Computed values

β-Si3N4(10-10) surface with 4.5 NH2 groups and 4.5 NH groups per nm², etch step (*N)3Si(OH) + H2O(g) + H2O(g) → (*N)2Si(OH)2 + *NH + H2O(g) (H2O breaking the Si-N back bond, with a second H2O as the proton's relay), 1.32 nm² cell by r2SCAN+rVV10 (remark: not checked against measurements) -> coadsorption energy E_coads of both reactant molecules (negative = bound) -1.31 eV, overall reaction energy (isolated reactants to isolated products) 0.21 eV, energy of reaction for the most favourable site examined, with reactants and products at infinite separation -0.42 eV, ΔE (separated reactants → adsorbed products) -0.15 eV
α-quartz SiO2 (10-10) slab, vicinal silanol coverage 7.6 nm⁻², etch step (*O)SiF3 + HF(g) + H2O(g) → *OH + H2O(g) + SiF4(g) (HF breaking the last Si-O back bond, with H2O as the proton's relay; once the site has reacted with 2 HF), 1.31 nm² cell by HSE06-D3(BJ)//r2SCAN+rVV10 with a CCSD(T) cluster correction (remark: not checked against measurements) -> coadsorption energy E_coads of both reactant molecules (negative = bound) -1.12 eV, overall reaction energy (isolated reactants to isolated products) -0.18 eV, ΔE (separated reactants → adsorbed products) -0.67 eV, combined desorption energy of the two volatile products 0.50 eV